At the r2SCAN with spin–orbit coupling level, conduction electrons in Ca2OTe (space group No. 129) shows a Seebeck coefficient at 600 K and a carrier concentration of 1e+18 cm⁻³ of -482 μV/K, a Seebeck coefficient at 600 K and a carrier concentration of 1e+19 cm⁻³ of -287 μV/K and a Seebeck coefficient at 600 K and a carrier concentration of 1e+20 cm⁻³ of -116 μV/K.
At the r2SCAN level, BaIr2GaAs (space group No. 107) shows a relative increase in electrical resistivity with temperature at 300 K of 0.35 % per K, a resistivity ρ at T = 77 K of 4.9 μΩ cm, a 300 K resistivity of a 8 nm line along the most conductive of the three axes of 32 μΩ cm, a current-weighted average electron MFP ⟨ℓ⟩ at 300 K of 13 nm, a Drude lifetime τD at T = 300 K of 21 fs and a κe (Wiedemann–Franz, 300 K) of 29 W m-1 K-1.
At the r2SCAN level, ZnBeS2 (space group No. 26) shows a Frohlich coupling strength for holes of 0.984, a hole polaron binding energy of 54 meV, a hole polaron effective mass of 0.87 mₑ and an effective longitudinal optical phonon frequency of 54 meV.
According to r2SCAN+rVV10, Ag2MnSnTe4 (space group I-42m) (at 300 K) has a cubic anharmonic force as a percentage of the harmonic force at classical thermal displacements of 24, a four-phonon scattering as a percentage of all scattering of heat-carrying phonons of 33 and a tunnelling contribution as a percentage of thermal conductivity of 10.
At the HSE06 with spin–orbit coupling level, free holes in cubic K2LiAlF6 (space group No. 225) shows a Seebeck coefficient at 300 K and a carrier concentration of 1e+18 cm⁻³ of 813 μV/K, a Seebeck coefficient at 300 K and a carrier concentration of 1e+19 cm⁻³ of 614 μV/K, a Seebeck coefficient at 300 K and a carrier concentration of 1e+20 cm⁻³ of 416 μV/K and a Seebeck coefficient at 300 K and a carrier concentration of 1e+21 cm⁻³ of 221 μV/K.
According to r2SCAN+rVV10, AuAl5Te8 (space group No. 111) (at 300 K) has a cubic anharmonic force as a percentage of the harmonic force at classical thermal displacements of 19, a four-phonon scattering as a percentage of all scattering of heat-carrying phonons of 18 and a tunnelling contribution as a percentage of thermal conductivity of 10.
At the r2SCAN level, La3InO6 (space group No. 36) shows a square root of the a-axis mean-square displacement of O at 298 K of 0.096 Å, an rms vibrational amplitude of O in the b direction at 298 K of 0.090 Å and a root-mean-square displacement of oxygen along the c axis at 298 K of 0.087 Å.
At the PBEsol level, Ca4Pd4Si3 (space group No. 15) shows a superconducting Tc for a Coulomb pseudopotential of 0.10 of 0.41 K and a superconducting Tc for a Coulomb pseudopotential of 0.16 of 0.00 K.
At the HSE06 with spin–orbit coupling level, electrons in ZnGaAlTe3Se (space group P1) shows a highest power factor normalised by the relaxation time at 300 K with a Seebeck coefficient of magnitude no less than 100 microvolts per K of 3.3 ×10¹⁰ W/(m K² s) and a highest power factor normalised by the relaxation time at 600 K with a Seebeck coefficient of magnitude no less than 100 microvolts per K of 19 ×10¹⁰ W/(m K² s).
According to r2SCAN, the Ir 4f core level of IrIn3 (space group No. 136) (reference: iridium, in space group 225) has an electron binding energy with the Fermi level taken as zero of 60.40 eV, a XPS binding energy shift of -0.40 eV, an initial-state component of the XPS chemical shift of -0.72 eV and a screening contribution to ΔEB of 0.32 eV.
According to r2SCAN, Ca3Ni7Zn2 (space group No. 166) has a plasma frequency of 2.7 eV, a ⟨v_F²⟩^(1/2) of 0.24 ×10⁶ m/s, a logarithmic average phonon frequency ω_log of 18 meV, a coupling-weighted RMS phonon energy of 20 meV, an Eliashberg function moment 2∫ω α²F(ω) dω of 86 meV² and a phonon energy at 50% of the integrated e-ph coupling strength λ of 18 meV.
According to HSE06 with spin–orbit coupling, holes in RhP3 (space group Im-3) has a maximum S²σ/τ at 300 K of 0.85 ×10¹⁰ W/(m K² s), a maximum S²σ/τ at 600 K of 2.6 ×10¹⁰ W/(m K² s) and a maximum S²σ/τ at 900 K of 4.7 ×10¹⁰ W/(m K² s).
At the r2SCAN level, TlBa2SbO6 (space group Fm-3m) shows a NN Sb–O separation of 1.99 Å, a NN Tl–O separation of 2.22 Å and a NN Ba–O separation of 2.98 Å.
At the r2SCAN with spin–orbit coupling level, free holes in Ge2ON2 (space group No. 36) shows a Seebeck coefficient at 300 K and a carrier concentration of 1e+18 cm⁻³ of 649 μV/K, a Seebeck coefficient at 300 K and a carrier concentration of 1e+19 cm⁻³ of 451 μV/K, a Seebeck coefficient at 300 K and a carrier concentration of 1e+20 cm⁻³ of 263 μV/K and a Seebeck coefficient at 300 K and a carrier concentration of 1e+21 cm⁻³ of 118 μV/K.
At the r2SCAN with spin–orbit coupling level, YVO2(SeO3)2 (space group No. 39) shows an intrinsic Seebeck coefficient along the a axis at 900 K of 380 μV/K, an undoped b-axis Seebeck coefficient at 900 K of -318 μV/K and a thermopower S (undoped, c direction, 900 K) of 921 μV/K.
At the r2SCAN level, Ba3Sr9Al4O16F4 (space group No. 89) (at 600 K) shows a phonon thermal conductivity along the a axis of 1.3 W m-1 K-1, a b-axis lattice thermal conductivity of 1.3 W m-1 K-1 and a κ_lat (c axis) of 1.2 W m-1 K-1.